Calculations on lithium strontium tantalum oxide (Li2SrTa2O7) (space group Cmcm) with r2SCAN meta-GGA yield a DOS effective mass m_d* of the conduction band of 1.3 mₑ, an effective density of states at the conduction band edge at room temperature of 3.8e+19 per cm³, a splitting between the lowest and second-lowest conduction bands of 0.08 eV, a m_h* of 3.5 mₑ, a density-of-states mass m_d* for holes of 4.0 mₑ and an effective valence band density of states (300 K) of 2e+20 per cm³.

With r²SCAN+rVV10, we obtain for C8H3B2Br4MnO3 (space group P-1) a DOS effective mass m_d* of the conduction band of 5.9 mₑ, an effective density of states at the conduction band edge at room temperature of 3.6e+20 per cm³, a splitting between the lowest and second-lowest conduction bands of 0.07 eV, a m_h* of 45 mₑ, a density-of-states mass m_d* for holes of 15 mₑ and an effective valence band density of states (300 K) of 1.5e+21 per cm³.

With r2SCAN meta-GGA, we obtain for barium dysprosium palladium oxide (BaDy2PdO5) (space group P4/mbm) a DOS effective mass m_d* of the conduction band of 8.7 mₑ, an effective density of states at the conduction band edge at room temperature of 6.5e+20 per cm³, a splitting between the lowest and second-lowest conduction bands of 0.00 eV, a m_h* of 3.0 mₑ, a density-of-states mass m_d* for holes of 5.4 mₑ and an effective valence band density of states (300 K) of 3.1e+20 per cm³.

Calculations on Sr3As14 (space group P21/c) with r²SCAN+rVV10 yield a DOS effective mass m_d* of the conduction band of 1.2 mₑ, an effective density of states at the conduction band edge at room temperature of 3.2e+19 per cm³, a splitting between the lowest and second-lowest conduction bands of 0.04 eV, a m_h* of 0.97 mₑ, a density-of-states mass m_d* for holes of 1.4 mₑ and an effective valence band density of states (300 K) of 4.3e+19 per cm³.

Calculations on C20H12ClO2PS (space group P-1) with r²SCAN+rVV10 yield a DOS effective mass m_d* of the conduction band of 7.2 mₑ, an effective density of states at the conduction band edge at room temperature of 4.8e+20 per cm³, a splitting between the lowest and second-lowest conduction bands of 0.04 eV, a m_h* of 26 mₑ, a density-of-states mass m_d* for holes of 12 mₑ and an effective valence band density of states (300 K) of 9.9e+20 per cm³.

Calculations on hilgardite-3A (Ca2B5O9Cl·H2O) (space group P1) with r2SCAN meta-GGA yield a DOS effective mass m_d* of the conduction band of 0.59 mₑ, an effective density of states at the conduction band edge at room temperature of 1.1e+19 per cm³, a splitting between the lowest and second-lowest conduction bands of 0.24 eV, a m_h* of 17 mₑ, a density-of-states mass m_d* for holes of 10 mₑ and an effective valence band density of states (300 K) of 8e+20 per cm³.

With r²SCAN+rVV10, we obtain for Rb5H4At (space group C2/m) a DOS effective mass m_d* of the conduction band of 1.2 mₑ, an effective density of states at the conduction band edge at room temperature of 3.1e+19 per cm³, a splitting between the lowest and second-lowest conduction bands of 0.45 eV, a m_h* of 3.0 mₑ, a density-of-states mass m_d* for holes of 3.7 mₑ and an effective valence band density of states (300 K) of 1.8e+20 per cm³.

Calculations on barium magnesium gallium arsenide (Ba2MgGa2As4) (space group C2/m) with r²SCAN+rVV10 yield a DOS effective mass m_d* of the conduction band of 0.75 mₑ, an effective density of states at the conduction band edge at room temperature of 1.6e+19 per cm³, a splitting between the lowest and second-lowest conduction bands of 0.60 eV, a m_h* of 0.59 mₑ, a density-of-states mass m_d* for holes of 2.5 mₑ and an effective valence band density of states (300 K) of 1e+20 per cm³.

With r²SCAN+U, we obtain for Li4FeNbTe2O12 (space group P1) a DOS effective mass m_d* of the conduction band of 0.99 mₑ, an effective density of states at the conduction band edge at room temperature of 2.5e+19 per cm³, a separation between the lowest conduction band and the next one of the same spin of 0.47 eV, a m_h* of 6.5 mₑ, a density-of-states mass m_d* for holes of 11 mₑ and an effective valence band density of states (300 K) of 9.6e+20 per cm³.

Calculations on K2(PF6)F2 (space group C2/m) with r2SCAN meta-GGA yield a DOS effective mass m_d* of the conduction band of 22 mₑ, an effective density of states at the conduction band edge at room temperature of 2.6e+21 per cm³, a separation between the lowest conduction band and the next one of the same spin of 4.95 eV, an energy offset to the CBM of the other spin channel of 4.96 eV, a density-of-states mass m_d* for holes of 26 mₑ and an effective valence band density of states (300 K) of 3.4e+21 per cm³.

Calculations on potassium indium vanadium chloride (KInVCl6) (space group P-31c) with r²SCAN+U+rVV10 yield a DOS effective mass m_d* of the conduction band of 1.1 mₑ, an effective density of states at the conduction band edge at room temperature of 3e+19 per cm³, a separation between the lowest conduction band and the next one of the same spin of 0.03 eV, a m_h* of 39 mₑ, a density-of-states mass m_d* for holes of 16 mₑ and an effective valence band density of states (300 K) of 1.6e+21 per cm³.

With r2SCAN meta-GGA, we obtain for Rb2Zn(SeO4)2·6H2O (space group P21/c) a DOS effective mass m_d* of the conduction band of 0.58 mₑ, an effective density of states at the conduction band edge at room temperature of 1.1e+19 per cm³, a splitting between the lowest and second-lowest conduction bands of 0.60 eV, a m_h* of 7.5 mₑ, a density-of-states mass m_d* for holes of 6.3 mₑ and an effective valence band density of states (300 K) of 3.9e+20 per cm³.